| Formula | Space group | Method | Remark | Mixing enthalpy (reference states: Se and S, both in space group Pm-3m) [meV atom⁻¹] |
|---|---|---|---|---|
| Se3S | Im-3m | PBEsol+D3(BJ) | doubtful: the cell and its end members may not have kept one structure | 7.838 |
| SeS3 | Im-3m, No. 229 | PBEsol+D3(BJ) | doubtful: the cell and its end members may not have kept one structure | 7.589 |